monoclinic Mg5In in Cm, #8 by r2SCAN → heat of formation -0.04 eV atom⁻¹
orthorhombic CsNaVSe3 in Cmcm, #63 by r²SCAN+rVV10 → heat of formation -1.18 eV atom⁻¹
orthorhombic HfO2 in Pmn2_1, #31 by HSE06 → heat of formation -3.59 eV atom⁻¹; vs experiment: HfO2 (phase not stated): formation enthalpy -271 kcal/mol (298 K)
monoclinic ZnMn2F6 in C2/m, #12 by PBE → heat of formation -2.31 eV atom⁻¹
hexagonal Lu7Ni3 in P6_3mc, #186 by PBE → heat of formation -0.28 eV atom⁻¹
triclinic (POBr3)2(Br2) in P-1, #2 by r²SCAN+D4 → heat of formation -0.69 eV atom⁻¹
orthorhombic CaYCo2O6 in Imm2, #44 by r2SCAN → heat of formation -2.26 eV atom⁻¹
tetragonal SrCaHf2O6 in I-42m, #121 by r2SCAN → heat of formation -3.62 eV atom⁻¹
tetragonal Cs2NiXeF6 in I4/mmm, #139, no spin by r2SCAN → heat of formation -2.21 eV atom⁻¹
trigonal SnSeS in P3m1, #156 by HSE06 → heat of formation -0.40 eV atom⁻¹
orthorhombic Gd8Mg4Ni7 in Amm2, #38 by r2SCAN → heat of formation -0.25 eV atom⁻¹
Li3B2Cl9 in P-1 by r2SCAN → heat of formation -1.50 eV atom⁻¹
monoclinic CuMnO(SO4) in C2/c, #15 by r2SCAN → heat of formation -1.40 eV atom⁻¹
trigonal Ta7W9Mo2 in P-3m1, #164 by r2SCAN → heat of formation -0.13 eV atom⁻¹
trigonal Mo5Se6Cl6 in P31m, #157 by r²SCAN+rVV10 → heat of formation -0.98 eV atom⁻¹
trigonal Na2BeF4 in P-3m1, #164 by r2SCAN → heat of formation -3.20 eV atom⁻¹
NaAl3V2O9 in P-3 by r2SCAN → heat of formation -2.89 eV atom⁻¹
tetragonal TmScPt4Sn2 in P4/mmm, #123 by PBE → heat of formation -0.89 eV atom⁻¹
LiV2B6 in P6/mmm by PBE → heat of formation -0.56 eV atom⁻¹
FeAl2F9 in P-3m1 by r²SCAN+U → heat of formation -3.44 eV atom⁻¹
LiGaI3 in P21/m by PBE → heat of formation -0.78 eV atom⁻¹
trigonal Ti2Ta3C4F in P3m1, #156 by r²SCAN+rVV10 → heat of formation -1.23 eV atom⁻¹
orthorhombic CsMnHfF7 in Amm2, #38 by r²SCAN+U → heat of formation -3.56 eV atom⁻¹
cubic YAuPb in F-43m, #216 by PBE → heat of formation -0.70 eV atom⁻¹
Mg2Cu3Si-type Mn2Co3Ge by r2SCAN → heat of formation -0.17 eV atom⁻¹
KCaSb in F-43m by r2SCAN → heat of formation -0.85 eV atom⁻¹
orthorhombic NaNO3 in Pnma, #62 by r²SCAN+rVV10 → heat of formation -1.03 eV atom⁻¹; vs experiment: NaNO3 (R-3c): formation enthalpy -468 kJ/mol, or -0.97 eV/atom (298 K)
cubic Cs2MnVF6 in Fm-3m, #225 by r2SCAN → heat of formation -3.02 eV atom⁻¹
orthorhombic MnPd2F6 in Cmmm, #65 by r²SCAN+U → heat of formation -1.93 eV atom⁻¹
tetragonal LiAlSiO4 in I-4, #82 by HSE06 → heat of formation -2.86 eV atom⁻¹; vs experiment: LiAlSiO4 (eucryptite): formation enthalpy -2123.3 kJ/mol (298.15 K)
rhombohedral TmPt3Ag2 in R3m, #160 by r2SCAN → heat of formation -0.62 eV atom⁻¹
tetragonal KSr2GdS4 in I4/mmm, #139 by r2SCAN → heat of formation -2.23 eV atom⁻¹